Simulation summary

r2SCAN predicts that a neutral cadmium vacancy (site 1 of 2) in ZnCd3S2Te2 (#35) (supercell size: 32 atoms) has a mean outward shift of the defect site's first shell of neighbours of -0.307 Å and a largest shift of a host atom of 0.727 Å.

PBEsol predicts that a neutral Se-on-Sn antisite (next to 2 S and 4 Se) in TiSn3S4Se4 (C2/m) (24-atom cell) has a mean outward shift of the defect site's first shell of neighbours of -0.057 Å and a largest shift of a host atom of 0.078 Å.

PBE predicts that a neutral oxygen vacancy (site 1 of 2) in GaInSc2O6 (#146) (supercell size: 40 atoms) has a mean outward shift of the defect site's first shell of neighbours of -0.056 Å and a largest shift of a host atom of 0.589 Å.

LDA gives neutral magnesium on the zinc site in ordered Mg0.5Zn0.5O (#166) (supercell size: 28 atoms) a mean outward shift of the defect site's first shell of neighbours of -0.022 Å and a largest shift of a host atom of 0.023 Å.

PBEsol predicts that neutral arsenic on the indium site in zinc-blende InAs (supercell size: 32 atoms) has a mean outward shift of the defect site's first shell of neighbours of -0.026 Å and a largest shift of a host atom of 0.026 Å.

PBEsol predicts that a neutral silicon vacancy in ordered Sn0.25Ge0.625Si0.125 (#160) (supercell size: 32 atoms) has a mean outward shift of the defect site's first shell of neighbours of -0.320 Å and a largest shift of a host atom of 0.370 Å.

PBEsol gives neutral selenium on the sulfur site in Be3CdSSe3 (#160) (supercell size: 32 atoms) a mean outward shift of the defect site's first shell of neighbours of 0.097 Å and a largest shift of a host atom of 0.097 Å.

PBEsol gives a neutral nitrogen vacancy (site 4 of 8) in ordered Ge1.5Si1.5N4 (#6) (supercell size: 28 atoms) a mean outward shift of the defect site's first shell of neighbours of -0.099 Å and a largest shift of a host atom of 0.106 Å.

PBE predicts that neutral tin on the silicon site in ordered Sn0.375Si0.125Ge0.5 (#156) (supercell size: 32 atoms) has a mean outward shift of the defect site's first shell of neighbours of 0.148 Å and a largest shift of a host atom of 0.168 Å.

PBE+D3(BJ) predicts that a neutral sulfur vacancy (site 5 of 5) in W2Nb2S5Se3 (#156) (supercell size: 36 atoms) has a mean outward shift of the defect site's first shell of neighbours of -0.027 Å and a largest shift of a host atom of 0.055 Å.

r2SCAN predicts that neutral aluminum on the gallium site in Al2GaLuO6 (#146) (supercell size: 40 atoms) has a mean outward shift of the defect site's first shell of neighbours of -0.055 Å and a largest shift of a host atom of 0.069 Å.

PBE+D3(BJ) gives a neutral sulfur vacancy (site 2 of 4) in MoSSe (#156) (supercell size: 36 atoms) a mean outward shift of the defect site's first shell of neighbours of 0.005 Å and a largest shift of a host atom of 0.086 Å.

r2SCAN gives a neutral tantalum vacancy (14-fold site) in AgTa2 (#65) (supercell size: 36 atoms) a mean outward shift of the defect site's first shell of neighbours of -0.053 Å and a largest shift of a host atom of 0.270 Å.

PBE predicts that a neutral gallium vacancy (site 2 of 2) in AlGa2ScO6 (#146) (supercell size: 40 atoms) has a mean outward shift of the defect site's first shell of neighbours of 0.187 Å and a largest shift of a host atom of 0.268 Å.

r2SCAN predicts that a neutral indium vacancy in InAc3 (#194) (supercell size: 24 atoms) has a mean outward shift of the defect site's first shell of neighbours of 0.064 Å and a largest shift of a host atom of 0.139 Å.

PBEsol gives a neutral Si-on-Ge antisite (site 6 of 6) in Ge3Si (P3m1) (32-atom cell) a mean outward shift of the defect site's first shell of neighbours of -0.035 Å and a largest shift of a host atom of 0.043 Å.

PBE predicts that a neutral oxygen vacancy (site 1 of 3) in θ-Al2O3 (#12) (supercell size: 30 atoms) has a mean outward shift of the defect site's first shell of neighbours of -0.054 Å and a largest shift of a host atom of 0.212 Å.

PBE predicts that a neutral germanium vacancy (site 1 of 4) in Si3CGe2 (#156) (supercell size: 36 atoms) has a mean outward shift of the defect site's first shell of neighbours of -0.511 Å and a largest shift of a host atom of 0.538 Å.

r2SCAN predicts that a neutral oxygen vacancy (site 2 of 2) in GeHfO4 (#186) (supercell size: 36 atoms) has a mean outward shift of the defect site's first shell of neighbours of -0.334 Å and a largest shift of a host atom of 0.442 Å.

PBE+D3(BJ) gives a neutral tin vacancy in tetragonal SnO (biaxial ε_∥ = -0.75% on (001), 32 atoms/cell) a mean outward shift of the defect site's first shell of neighbours of 0.182 Å and a largest shift of a host atom of 0.182 Å.

rev-vdW-DF2 gives a neutral Te vacancy (site 1 of 4) in WMo3Te8 (Imm2) (24-atom cell) a mean outward shift of the defect site's first shell of neighbours of -0.080 Å and a largest shift of a host atom of 0.100 Å.

PBE gives a neutral S vacancy (site 1 of 2) in Zn3S2Se (Cm) (under +1.2% of biaxial strain in the (11-20) plane ({110} on the underlying cubic axes), 24-atom cell) a mean outward shift of the defect site's first shell of neighbours of -0.159 Å and a largest shift of a host atom of 0.657 Å.

PBEsol predicts that neutral cobalt on the aluminum site in AlCuNiCo (#119) (supercell size: 32 atoms) has a mean outward shift of the defect site's first shell of neighbours of -0.032 Å and a largest shift of a host atom of 0.062 Å.

PBE predicts that a neutral Sc vacancy in ScAl3C3 (P63/mmc) (56-atom cell) has a mean outward shift of the defect site's first shell of neighbours of 0.097 Å and a largest shift of a host atom of 0.310 Å.